DFT results

Compound & Space group & Case & Method & Substitution energy [eV] \\
\hline
AuBr$_{6}$K & P$\bar{1}$ & strontium substituting for potassium, on 1 of 4 sublattice sites & PBEsol & -1.89 \\
cubic pyrochlore calcium pyrotantalate & - & rhenium substituting for calcium, on 1 of 8 sublattice sites & HSE06 & 7.92 \\